We ran PET-OMat-S (machine-learned potential) on Nb2SiGeSe2 (P-4m2) (remark: doubtful: it includes the strain energy of another functional's geometry) and found that its ΔH_mix relative to NbSiSe (P4/nmm) and NbGeSe (P4/nmm) is -3.731 meV/atom.